DFT results

compound & symmetry & case & functional & remark & highest-frequency Γ mode without LO–TO splitting [cm^-1] \\
\hline
SnPbSi2O8 & Cmmm & - & r²SCAN & without LO-TO splitting & 825 \\
tetragonal BaAg$_2$SiSe$_4$ & I-42m & +1.5% biaxial strain in the (001) plane, other dimensions held & PET-OMAD-S (machine-learned potential) & without LO-TO splitting & 390 \\